Computed values

Calculations on Al2Ga3P2Sb3 (space group R3m) with PBEsol yield a softest optical mode frequency at q = 0 (negative if unstable) of 35.64 cm⁻¹, a mean phonon thermal conductivity κph at a temperature of 300 K of 14.68 W m-1 K-1, an in-plane (⊥ c) lattice thermal conductivity at 300 K of 17.43 W m-1 K-1 and a lattice thermal conductivity (κxx + κyy + κzz)/3 at 300 K with one isotope per element of 14.92 W m-1 K-1.

Calculations on BiPb2Cd2As3 (space group C2) (in the unit cell of Cd2Sn2BiAs3) with r2SCAN yield a softest optical mode frequency at q = 0 (negative if unstable) of 22.29 cm⁻¹.

Calculations on AuLiBa2As2 (space group P-6m2) with HSE06 yield a softest optical mode frequency at q = 0 (negative if unstable) of 58.84 cm⁻¹.

Calculations on Pb2AcAgSe4 (space group I4/mmm) with r2SCAN yield a softest optical mode frequency at q = 0 (negative if unstable) of -38.11 cm⁻¹.

Calculations on AuSr2O2Br (space group R-3m) with r2SCAN yield a softest optical mode frequency at q = 0 (negative if unstable) of 53.22 cm⁻¹, a one-third of the trace of the high-frequency dielectric tensor of 3.662, a polarization-averaged long-wavelength refractive index of 1.914 and an optical birefringence (extraordinary minus ordinary) of 0.002.

With r2SCAN, we obtain for Zr4CN3 (space group R-3m) (at 3 GPa) a softest optical mode frequency at q = 0 (negative if unstable) of 124.7 cm⁻¹.

With EAM (force field), we obtain for AgTa2 (space group P4/nmm) (in the unit cell of Ta2Pd) a softest optical mode frequency at q = 0 (negative if unstable) of 74.80 cm⁻¹.

Calculations on Ca3N2 (space group P-3m1) with SOGGA yield a softest optical mode frequency at q = 0 (negative if unstable) of 123.9 cm⁻¹.

Calculations on Ta3W6NbNi2 (space group Immm) with PET-OMat-S (machine-learned potential) yield a softest optical mode frequency at q = 0 (negative if unstable) of 97.70 cm⁻¹.

Calculations on Zn4W2Ti5Hf (space group I4/mmm) with PBEsol yield a softest optical mode frequency at q = 0 (negative if unstable) of 74.01 cm⁻¹.

With PBEsol, we obtain for Ni2IrNb3 (space group P4/mmm) (in the unit cell of Nb3IrPt2) a softest optical mode frequency at q = 0 (negative if unstable) of 67.60 cm⁻¹.

Calculations on W2TaTi2N5 (space group P3m1) with MACE-MPA-0 (machine-learned potential) yield a softest optical mode frequency at q = 0 (negative if unstable) of 64.16 cm⁻¹.

With LDA, we obtain for ZnSiS3 (space group R-3) (remark: doubtful: it relaxed to a cell whose proportions differ from the given one's by over 8%) a softest optical mode frequency at q = 0 (negative if unstable) of 50.04 cm⁻¹.

With SevenNet-0 (machine-learned potential), we obtain for Cd3ZnTe4 (space group R3m) a softest optical mode frequency at q = 0 (negative if unstable) of 23.96 cm⁻¹.

With PBEsol, we obtain for In2AuIr (space group Fm-3m) a softest optical mode frequency at q = 0 (negative if unstable) of 62.87 cm⁻¹.

Calculations on alpha-VIr (space group Cmmm) (-2.4% uniaxial strain along [010]) with r2SCAN yield a softest optical mode frequency at q = 0 (negative if unstable) of 125.0 cm⁻¹.